Calculations on W2TiTa3C3 (P3m1, No. 156) with PET-OMat-S (machine-learned potential) (remark: doubtful: the cell is unstable against strain in DFT) yield a Voigt–Reuss–Hill shear modulus of 117.9 GPa, an E_VRH of 303.4 GPa, an elastic tensor component C11 of 436.9 GPa, an elastic tensor component C12 of 125.0 GPa, an elastic tensor component C13 of 141.3 GPa and an elastic tensor component C33 of 445.1 GPa.

With PET-MAD-S 1.6 (machine-learned potential), we obtain for InAl2AsP2 (P3m1) a Voigt–Reuss–Hill shear modulus of 37.91 GPa, an E_VRH of 96.30 GPa, an elastic tensor component C11 of 127.4 GPa, an elastic tensor component C12 of 45.05 GPa, an elastic tensor component C13 of 35.52 GPa and an elastic tensor component C33 of 141.1 GPa.